DFT results

rigid-ion Morse (force field) run on ordered Si0.5Ge0.5O2 (space group I-4, #82) (remark: doubtful) finished: volume = 18.9 Å³ per atom
PBEsol run on MoV3C4 (space group Imma, #74) finished: volume = 9.1 Å³ per atom
PET-MAD-S 1.6 (machine-learned potential) run on AgPtF6 (space group R-3, #148), uniaxial strain ε = +3% along [1-100] finished: volume = 13.8 Å³ per atom
r²SCAN run on Cd2In3MnS8 (space group R-3m) finished: volume = 22.5 Å³ per atom
r2SCAN+rVV10 run on ReMoNb2Se8 (space group P3m1, #156) finished: volume = 21.5 Å³ per atom
r²SCAN run on ordered Cs2RbSb0.5P0.5 (space group P-6m2, #187) finished: volume = 49.0 Å³ per atom
PET-OMat-S (machine-learned potential) run on Al5Ni2Co2Pt (space group R3m, #160) finished: volume = 12.5 Å³ per atom
r2SCAN+D3(BJ) run on Hf3S3Se2Te (space group Cm, #8) finished: volume = 24.6 Å³ per atom
PBEsol run on Al9Cu4Ni2 (space group P-3m1, #164), under an applied pressure of 10 GPa finished: volume = 13.3 Å³ per atom
PET-OMat-S (machine-learned potential) run on BiTaGa2O8 (space group Cmmm, #65), under an applied pressure of 6 GPa finished: volume = 11.4 Å³ per atom
r2SCAN+D4 run on pyrite-type magnesium peroxide finished: volume = 9.3 Å³ per atom
SevenNet-l3i5 (machine-learned potential) run on TiCdInCl6 (space group P312, #149) finished: volume = 29.6 Å³ per atom